{"formula": "C12H10Br2ZnN2O4", "sg": "P-1", "xc": "evGW0@r²SCAN", "computed energy gap [eV]": 4.9}
{"formula": "monoclinic Y2O3", "sg": "C2/m", "case": "at 5 GPa", "measured": "Y2O3 (Ia-3) at ambient pressure: band gap 5.6 eV (approximate value)", "xc": "DFT-HSE06", "computed minimum direct band gap [eV]": 5.908, "median optical transition energy E_med [eV]": 10.84}
{"formula": "Pb3Cl4Br2", "sg": "P-3m1", "xc": "DFT (LDA)", "enthalpy of formation [eV per atom]": -1.5}
{"formula": "SnPbGe2", "sg": "Cm", "xc": "DFT-r2SCAN", "average volume per atom [A^3/atom]": 30}